First-principles data

1. CuMn4GaSe8 [I-4m2, No. 119], manganese-site nickel (Ni_Mn), 1 in every 8 substituted: DFT (PBEsol) (remark: doubtful) density of states within about 0.4 eV of the Fermi energy 0.611 states/eV per atom, degree of spin polarisation around EF -4.54 %, total spin moment per cell 22.43 Bohr magnetons, maximum site-projected spin moment 3.433 Bohr magnetons
2. CaSc4Ni5(101) slab [P4/mmm, No. 123], slab thickness = 12.4 Å: HSE06 hybrid DFT workfunction 3.45 eV
3. Ru2Ni5Ge2Si2 [P3m1], Co substituting for Ni (next to 1 Ge, 3 Ni, 6 Ru and 4 Si), 1 in 15: r²SCAN+SOC density of states within about 0.4 eV of the Fermi energy 0.610 states/eV per atom
4. IrIn3 [Pnma], (110) surface, 8.3 Å film: DFT (PBEsol) surface energy γ 0.96 J/m2